Simulation summary

## NASICON-type SrZr4(PO4)6
DFT-HSE06 results
computed minimum direct energy gap: 6.42 eV
computed electronic band gap Eg with SOC included: 6.42 eV